First-principles data

hybrid DFT (HSE06) gives NO<sub>4</sub>Pm in Pmmn (remark: 4f levels left out) a calculated E<sub>g</sub>^dir of 3.96 eV.

hybrid DFT (HSE06) predicts that Ba3Ho4O9 in R32 (remark: 4f levels left out) has a calculated E<sub>g</sub>^dir of 4.80 eV.

r2SCAN+rVV10 predicts that sodium hydroxide in Cm has a calculated E<sub>g</sub>^dir of 4.51 eV.

DFT (PBE) gives zinc gallate spinel a calculated E<sub>g</sub>^dir of 2.51 eV.

DFT (r2SCAN) predicts that AgCuFeF6 in C2 has a calculated E<sub>g</sub>^dir of 1.15 eV.

hybrid DFT (HSE06) predicts that RbIF6 in Fm-3m has a calculated E<sub>g</sub>^dir of 5.50 eV, a calculated density of 2.41 g/cc and a formation energy with respect to competing phases of -36 meV atom⁻¹.

hybrid DFT (HSE06) gives cadmium metagermanate in R-3c a calculated E<sub>g</sub>^dir of 2.93 eV.

PBE+U gives CsBiFe2O5 in P2/c a calculated E<sub>g</sub>^dir of 2.55 eV.